{"formula": "monoclinic NiPd₃Se₈", "sg": "C2/m", "xc": "r²SCAN+rVV10", "resistivity times mean free path along worst axis [×10⁻¹⁶ Ω m²]": 19.5}
{"formula": "monoclinic CuPtCl₅", "sg": "C2/c", "xc": "r²SCAN+rVV10", "net moment [μB/atom]": 0.06}
{"formula": "strontianite (SrCO₃)", "xc": "GW (G₀W₀@r²SCAN)", "calculated least direct gap [eV]": 8.24, "quasiparticle weight at valence top": 0.81, "quasiparticle weight at conduction bottom": 0.85, "calculated band gap with spin-orbit coupling [eV]": 8.22, "calculated least direct gap with spin-orbit coupling [eV]": 8.24}
{"formula": "HfCr6Ge6", "sg": "Amm2", "xc": "DFT (r2SCAN)", "volume [Å³/atom]": 14.9}
{"formula": "(H3O)2HfF6", "sg": "P-3m1", "xc": "r²SCAN+rVV10", "mean electron mass [m_e]": 0.64}
{"formula": "orthorhombic CsZnScF₆", "sg": "Imma", "xc": "hybrid DFT (HSE06)", "calculated least direct gap [eV]": 7.29, "calculated band gap with spin-orbit coupling [eV]": 7.23}
{"formula": "tetragonal CuSn₂", "sg": "I4/mcm", "xc": "DFT (r2SCAN)", "resistivity times mean free path along worst axis [×10⁻¹⁶ Ω m²]": 10.3}
{"formula": "cubic Rb₆BaI₈", "sg": "Fm3̄m", "xc": "r²SCAN+rVV10 shifted to the HSE06 gap", "refractive index at long wavelengths": 1.70, "electronic permittivity": 2.89, "refractive index at 589 nm": 1.74, "Abbe number": 26, "onset of direct absorption at 1 per μm [eV]": 5.07, "calculated onset above band gap [eV]": 0.01}